Sr3Nd2Sn4 (P2_1/c) / r2SCAN (remark: 4f levels left out) / calculated band gap 0.3 eV